## amorphous phase of InGaZnO$_4$ (270 K/ps quench), H atom (neighbours Zn at 1.62 Å (which has 3 O), Zn at 1.65 Å (2 O); nearest O at 2.71 and 2.84 Å) at an O vacancy holding two H (charge 0; as two H on metals; the missing O was bonded to 3 Zn; nearest metals Zn at 1.6 Å, Zn at 2.1 Å, Zn at 2.3 Å, Zn at 3.1 Å and In at 3.7 Å)
HSE06 on r2SCAN geometries results
remark: such values missed their lab check, which had only other elements; a learned potential made the glass
quadrupole coupling C_Q of ²H: 0.073 MHz
field-gradient asymmetry η: 0.47